First-principles data

Mg3Rh2PdIn3 [P-62m] by r2SCAN meta-GGA → electric field gradient Vzz at Mg -1.03 ×10²¹ V/m², magnesium electric field gradient (EFG) asymmetry parameter 0.90, size of the Mg NMR quadrupolar coupling CQ 4.94 MHz, highest Mg NQR frequency 1.33 MHz, electric field gradient Vzz at Rh 2.39 ×10²¹ V/m², rhodium electric field gradient (EFG) asymmetry parameter 0.00
LaSc5Ru4 [P4/mmm] by r2SCAN meta-GGA → electric field gradient Vzz at La -18.9 ×10²¹ V/m², lanthanum electric field gradient (EFG) asymmetry parameter 0.00, size of the La NMR quadrupolar coupling CQ 94.3 MHz, highest La NQR frequency 20.2 MHz
AgTe2S [Cm] by r2SCAN+rVV10 → electric field gradient Vzz at Ag 4.86 ×10²¹ V/m², silver electric field gradient (EFG) asymmetry parameter 0.11, electric field gradient Vzz at S 11.3 ×10²¹ V/m², sulfur electric field gradient (EFG) asymmetry parameter 0.14, size of the S NMR quadrupolar coupling CQ 18.9 MHz, highest S NQR frequency 9.50 MHz
BaMnRuO6 [P312] by r2SCAN+U → electric field gradient Vzz at O -4.87 ×10²¹ V/m², oxygen electric field gradient (EFG) asymmetry parameter 0.98, size of the O NMR quadrupolar coupling CQ 3.01 MHz, highest O NQR frequency 0.799 MHz
HoAuGe [P63mc] by r2SCAN meta-GGA → electric field gradient Vzz at Ge 4.10 ×10²¹ V/m², germanium electric field gradient (EFG) asymmetry parameter 0.00, size of the Ge NMR quadrupolar coupling CQ 19.4 MHz, highest Ge NQR frequency 3.24 MHz
Ra3SrPo4 [Cmmm] by r2SCAN+rVV10 → electric field gradient Vzz at Sr 0.39 ×10²¹ V/m², strontium electric field gradient (EFG) asymmetry parameter 0.31, size of the Sr NMR quadrupolar coupling CQ 2.91 MHz, highest Sr NQR frequency 0.481 MHz
C14H22I2N2O4PtS2 [P-1] by r2SCAN+rVV10 → electric field gradient Vzz at N -3.66 ×10²¹ V/m², nitrogen electric field gradient (EFG) asymmetry parameter 0.12, size of the N NMR quadrupolar coupling CQ 1.81 MHz, highest N NQR frequency 1.41 MHz, electric field gradient Vzz at S -20.0 ×10²¹ V/m², sulfur electric field gradient (EFG) asymmetry parameter 0.41
Y2Zr4Zn3N3 [C2/c] by r2SCAN meta-GGA → electric field gradient Vzz at Y 4.99 ×10²¹ V/m², yttrium electric field gradient (EFG) asymmetry parameter 0.09
CsSrPuCl6 [P-31c] by r2SCAN+U → electric field gradient Vzz at Cs -1.05 ×10²¹ V/m², cesium electric field gradient (EFG) asymmetry parameter 0.43, size of the Cs NMR quadrupolar coupling CQ 0.087 MHz, highest Cs NQR frequency 0.018 MHz, electric field gradient Vzz at Sr 1.83 ×10²¹ V/m², strontium electric field gradient (EFG) asymmetry parameter 0.28
Ti2VO2(PO4)2 [P21/c] by r2SCAN+U → electric field gradient Vzz at Ti -5.26 ×10²¹ V/m², titanium electric field gradient (EFG) asymmetry parameter 0.32, size of the Ti NMR quadrupolar coupling CQ 31.4 MHz, highest Ti NQR frequency 6.66 MHz, electric field gradient Vzz at V -1.59 ×10²¹ V/m², vanadium electric field gradient (EFG) asymmetry parameter 0.48
Ag15Nb2V3S20 [P-42m] by r2SCAN+rVV10 → electric field gradient Vzz at Nb 0.155 ×10²¹ V/m², niobium electric field gradient (EFG) asymmetry parameter 0.88, size of the Nb NMR quadrupolar coupling CQ 1.20 MHz, highest Nb NQR frequency 0.187 MHz
Li2PdP2O7 [Imma] by r2SCAN meta-GGA → electric field gradient Vzz at Li 0.181 ×10²¹ V/m², lithium electric field gradient (EFG) asymmetry parameter 0.39, size of the Li NMR quadrupolar coupling CQ 0.175 MHz, highest Li NQR frequency 0.090 MHz, electric field gradient Vzz at P 4.82 ×10²¹ V/m², phosphorus electric field gradient (EFG) asymmetry parameter 0.66
Hf6RhAl2 [P-62m] by r2SCAN meta-GGA → electric field gradient Vzz at Rh 19.0 ×10²¹ V/m², rhodium electric field gradient (EFG) asymmetry parameter 0.00, electric field gradient Vzz at Al 3.21 ×10²¹ V/m², aluminum electric field gradient (EFG) asymmetry parameter 0.00, size of the Al NMR quadrupolar coupling CQ 11.4 MHz, highest Al NQR frequency 3.41 MHz
Ba2PdAuIn4 [Amm2] by r2SCAN meta-GGA → electric field gradient Vzz at Pd 4.89 ×10²¹ V/m², palladium electric field gradient (EFG) asymmetry parameter 0.23, size of the Pd NMR quadrupolar coupling CQ 78.0 MHz, highest Pd NQR frequency 23.1 MHz
C28H30N4NiO8 [P-1] by r2SCAN+rVV10 → electric field gradient Vzz at Ni -4.31 ×10²¹ V/m², nickel electric field gradient (EFG) asymmetry parameter 0.44, size of the Ni NMR quadrupolar coupling CQ 16.9 MHz, highest Ni NQR frequency 8.72 MHz
MnFe3 [P-6m2] by r2SCAN meta-GGA → electric field gradient Vzz at Mn -0.17 ×10²¹ V/m², manganese electric field gradient (EFG) asymmetry parameter 0.00, size of the Mn NMR quadrupolar coupling CQ 1.35 MHz, highest Mn NQR frequency 0.405 MHz
Ca2GaSi [P21/m] by r2SCAN meta-GGA → electric field gradient Vzz at Ga -1.84 ×10²¹ V/m², gallium electric field gradient (EFG) asymmetry parameter 0.55, size of the Ga NMR quadrupolar coupling CQ 7.61 MHz, highest Ga NQR frequency 4.00 MHz, electric field gradient Vzz at Si 0.62 ×10²¹ V/m², silicon electric field gradient (EFG) asymmetry parameter 0.34
Na3Sr3Sb2P [P-62m] by r2SCAN+rVV10 → electric field gradient Vzz at Na 0.45 ×10²¹ V/m², sodium electric field gradient (EFG) asymmetry parameter 0.78, size of the Na NMR quadrupolar coupling CQ 1.13 MHz, highest Na NQR frequency 0.617 MHz, electric field gradient Vzz at Sr 3.66 ×10²¹ V/m², strontium electric field gradient (EFG) asymmetry parameter 0.19
ytterbium niobate [C2/c] by r2SCAN meta-GGA → electric field gradient Vzz at Nb -9.19 ×10²¹ V/m², niobium electric field gradient (EFG) asymmetry parameter 0.57, size of the Nb NMR quadrupolar coupling CQ 71.1 MHz, highest Nb NQR frequency 11.5 MHz
Cs2CrF6 [Fm-3m] by r2SCAN+U → electric field gradient Vzz at Cs 0.82 ×10²¹ V/m², cesium electric field gradient (EFG) asymmetry parameter 0.00, size of the Cs NMR quadrupolar coupling CQ 0.068 MHz, highest Cs NQR frequency 0.015 MHz, electric field gradient Vzz at Cr 10.9 ×10²¹ V/m², chromium electric field gradient (EFG) asymmetry parameter 0.00
double perovskite Ca2FeSbO6 by r2SCAN+U → electric field gradient Vzz at Ca -2.40 ×10²¹ V/m², calcium electric field gradient (EFG) asymmetry parameter 0.17, size of the Ca NMR quadrupolar coupling CQ 2.37 MHz, highest Ca NQR frequency 0.505 MHz, electric field gradient Vzz at Fe -0.70 ×10²¹ V/m², iron electric field gradient (EFG) asymmetry parameter 0.21
Pt2MnAl [P4/mmm] by r2SCAN meta-GGA → electric field gradient Vzz at Mn -1.51 ×10²¹ V/m², manganese electric field gradient (EFG) asymmetry parameter 0.00, size of the Mn NMR quadrupolar coupling CQ 12.0 MHz, highest Mn NQR frequency 3.61 MHz, electric field gradient Vzz at Al -0.78 ×10²¹ V/m², aluminum electric field gradient (EFG) asymmetry parameter 0.00
Sc3Ru2Cu [P4/mmm] by r2SCAN meta-GGA → electric field gradient Vzz at Ru 2.34 ×10²¹ V/m², ruthenium electric field gradient (EFG) asymmetry parameter 0.00, size of the Ru NMR quadrupolar coupling CQ 26.0 MHz, highest Ru NQR frequency 7.79 MHz, electric field gradient Vzz at Cu -3.01 ×10²¹ V/m², copper electric field gradient (EFG) asymmetry parameter 0.00
TbRhSi3 [I4mm] by r2SCAN meta-GGA → electric field gradient Vzz at Rh -3.38 ×10²¹ V/m², rhodium electric field gradient (EFG) asymmetry parameter 0.00
Pt4Cd3Al [P4/mmm] by r2SCAN meta-GGA → electric field gradient Vzz at Al -0.47 ×10²¹ V/m², aluminum electric field gradient (EFG) asymmetry parameter 0.00, size of the Al NMR quadrupolar coupling CQ 1.66 MHz, highest Al NQR frequency 0.498 MHz
Fr2UTe3O12 [R-3m] by r2SCAN meta-GGA → electric field gradient Vzz at Fr -4.95 ×10²¹ V/m², francium electric field gradient (EFG) asymmetry parameter 0.00, electric field gradient Vzz at Te -10.8 ×10²¹ V/m², tellurium electric field gradient (EFG) asymmetry parameter 0.59
KCdVBr6 [C2/c] by r2SCAN+U+rVV10 → electric field gradient Vzz at V 6.75 ×10²¹ V/m², vanadium electric field gradient (EFG) asymmetry parameter 0.63, size of the V NMR quadrupolar coupling CQ 8.49 MHz, highest V NQR frequency 1.74 MHz
CoPd2Al8 [C2/m] by r2SCAN meta-GGA → electric field gradient Vzz at Co -5.03 ×10²¹ V/m², cobalt electric field gradient (EFG) asymmetry parameter 0.86, size of the Co NMR quadrupolar coupling CQ 51.1 MHz, highest Co NQR frequency 10.1 MHz, electric field gradient Vzz at Pd 4.11 ×10²¹ V/m², palladium electric field gradient (EFG) asymmetry parameter 0.41
LaMg9Al2 [I41/amd] by r2SCAN meta-GGA → electric field gradient Vzz at La -1.02 ×10²¹ V/m², lanthanum electric field gradient (EFG) asymmetry parameter 0.00, size of the La NMR quadrupolar coupling CQ 5.10 MHz, highest La NQR frequency 1.09 MHz, electric field gradient Vzz at Al 1.13 ×10²¹ V/m², aluminum electric field gradient (EFG) asymmetry parameter 0.85
LaCr2C2 [Fddd] by r2SCAN meta-GGA → electric field gradient Vzz at La 5.31 ×10²¹ V/m², lanthanum electric field gradient (EFG) asymmetry parameter 0.39, size of the La NMR quadrupolar coupling CQ 26.4 MHz, highest La NQR frequency 5.58 MHz, electric field gradient Vzz at Cr 2.85 ×10²¹ V/m², chromium electric field gradient (EFG) asymmetry parameter 0.13
Sc2Ni6Al [P-3m1] by r2SCAN meta-GGA → electric field gradient Vzz at Sc 1.10 ×10²¹ V/m², scandium electric field gradient (EFG) asymmetry parameter 0.00, size of the Sc NMR quadrupolar coupling CQ 5.83 MHz, highest Sc NQR frequency 1.25 MHz, electric field gradient Vzz at Ni -2.73 ×10²¹ V/m², nickel electric field gradient (EFG) asymmetry parameter 0.04
Rb3AcBi2S6 [C2/m] by r2SCAN+rVV10 → electric field gradient Vzz at Bi -0.42 ×10²¹ V/m², bismuth electric field gradient (EFG) asymmetry parameter 0.07, size of the Bi NMR quadrupolar coupling CQ 4.24 MHz, highest Bi NQR frequency 0.706 MHz, electric field gradient Vzz at Ac 17.3 ×10²¹ V/m², actinium electric field gradient (EFG) asymmetry parameter 0.01